{"formula": "wurtzite aluminum nitride", "case": "Pt-for-Al substitution (PtAl), net spin 3 μB at charge 0 and 2 μB at charge -1", "xc": "r2SCAN", "remark": "this method missed its lab check", "charge-state transition level (-/0) referenced to the VBM [eV]": 2.38, "charge-state transition level (-/0) under the CBM [eV]": 2.53}